First-principles data

We ran r²SCAN shifted to the HSE06 gap on MnC4N6 (manganese dicyanamide) [Pnnm] and found that its refractive index along the a axis at 589 nm is 1.51, its RI at 589 nm (along b) is 1.54 and its n (E ∥ c, λ = 589 nm) is 2.05. We ran r²SCAN on Ba2Mg6PdZn [Fm-3m] and found that its first-neighbor distance r(Mg–Pd) is 2.55 Å, its first-neighbor distance r(Mg–Zn) is 2.66 Å and its first-neighbor distance r(Ba–Mg) is 3.68 Å. When Sc3BSe6 [Cmc21] is calculated with r²SCAN, the formation energy per atom is -1.41 eV per atom. When Fr2AgCmBr6 [Fm-3m] is calculated with r²SCAN+rVV10, the energy offset ΔE to the next same-spin valence band is 0.00 eV. We ran r²SCAN on ZrCuAl2 [P4/mmm] and found that its g(EF) is 0.36 per eV per atom. We ran r²SCAN on Ba5Ag4Zn [P4/mmm] and found that its plasma frequency ωp is 3.70 eV, its Fermi velocity vF (rms) is 4.42 ×10⁵ m/s, its interconnect figure of merit ρλ is 17.3 ×10⁻¹⁶ Ω m², its lowest Drude plasma frequency is 3.61 eV, its ħω_p (max) is 3.87 eV and its ρ × λ (best axis) is 16.2 ×10⁻¹⁶ Ω m². We ran r²SCAN on Nb2Ru5CuB2 [P4/mbm] and found that its 4d-projected electron count per Nb site in the occupied bands is 3.9, its occupied Nb 4d band centre relative to EF is -2.98 eV, its 4d-projected electron count per Ru site in the occupied bands is 7.2, its occupied Ru 4d band centre relative to EF is -2.98 eV, its 3d-projected electron count per Cu site in the occupied bands is 9.6 and its occupied Cu 3d band centre relative to EF is -3.03 eV. We ran r²SCAN on Sc3MgCu8 [P3m1] and found that its reflectivity at 450 nm is 54 %, its reflectivity at 550 nm is 56 %, its reflectivity at 633 nm is 64 % and its reflectivity at 650 nm is 64 %. We ran r²SCAN on Ti3WC4 [I4/mmm] and found that its first-neighbor distance r(Ti–C) is 2.15 Å and its first-neighbor distance r(W–C) is 2.16 Å. We ran r²SCAN on Y3Ni2Au [P4/mmm] and found that its average QTAIM atomic volume of Y is 15.7 Å³, its average QTAIM atomic volume of Ni is 23.4 Å³ and its average QTAIM atomic volume of Au is 28.8 Å³. When TlPbAs3S6 [Fdd2] is calculated with r²SCAN, the VB1–VB2 splitting is 0.00 eV. We ran r²SCAN on the 193Ir Mössbauer spectrum of Ca2Ir2Ge [C2/c] and found that its Ir isomer shift δ (vs. Ir metal) is 1.39 mm/s.